Within DFT (PBE), La2Ag4MgIn [P4/mmm] is found to have a ΔH$_{f}$ of -0.32 eV atom⁻¹.

Within DFT (PBE), AsNa$_{3}$Se$_{4}$ [P$\bar{4}$2$_{1}$c] is found to have a ΔH$_{f}$ of -0.70 eV atom⁻¹.

Within DFT (PBE), defect chalcopyrite In$_{2}$Se$_{4}$Zn is found to have a ΔH$_{f}$ of -0.60 eV atom⁻¹.

Cd2BiPTe6 [P31m] was studied in DFT (PBE), where its ΔH$_{f}$ equals -0.04 eV atom⁻¹.

Within DFT (PBE), F$_{6}$KNa$_{2}$Sc [Fm$\bar{3}$m] is found to have a ΔH$_{f}$ of -3.09 eV atom⁻¹.

Within PET-OMat-S (machine-learned potential), Al$_{2}$Pd$_{3}$Ti [P$\bar{3}$m1] is found to have a ΔH$_{f}$ of -0.77 eV atom⁻¹.

Within r2SCAN meta-GGA, Ge$_{3}$N$_{8}$Sn$_{3}$ [R$\bar{3}$m] (remark: doubtful) is found to have a ΔH$_{f}$ of 0.11 eV atom⁻¹.

Within LAK, Al$_{2}$In$_{4}$N$_{3}$Sb$_{3}$ [P3m1] (remark: doubtful: it includes the strain energy of another functional's geometry) is found to have a ΔH$_{f}$ of 0.05 eV atom⁻¹.

Within PBEsol+D3(BJ), Hg$_{5}$S$_{2}$Se$_{2}$Te [C222] (remark: doubtful: it includes the strain energy of another functional's geometry) is found to have a ΔH$_{f}$ of -0.17 eV atom⁻¹.

TiHf2NbO8 [Cmm2] was studied in rSCAN (remark: doubtful: it includes the strain energy of another functional's geometry), where its ΔH$_{f}$ equals -3.43 eV atom⁻¹.

CaMgO$_{3}$Zn [P3m1] was studied in DFT (PBEsol), where its ΔH$_{f}$ equals -2.28 eV atom⁻¹.

Within MS2, AlAs$_{3}$GaIn [Imm2] (remark: doubtful: it includes the strain energy of another functional's geometry) is found to have a ΔH$_{f}$ of -0.37 eV atom⁻¹.

Within DFT (PBE), CHfN$_{5}$Ti$_{5}$ [P3m1] (remark: doubtful: it includes the strain energy of another functional's geometry) is found to have a ΔH$_{f}$ of -1.58 eV atom⁻¹.

Ge$_{5}$N$_{8}$Sn [I$\bar{4}$] was studied in optB88-vdW (remark: doubtful: it includes the strain energy of another functional's geometry), where its ΔH$_{f}$ equals 0.06 eV atom⁻¹.

NaLi2Sb [Fm-3m] was studied in PBE+D4, where its ΔH$_{f}$ equals -0.55 eV atom⁻¹.

CHfN$_{4}$Zr$_{4}$ [Imm2] was studied in DFT-LDA (remark: doubtful: it includes the strain energy of another functional's geometry), where its ΔH$_{f}$ equals -1.96 eV atom⁻¹.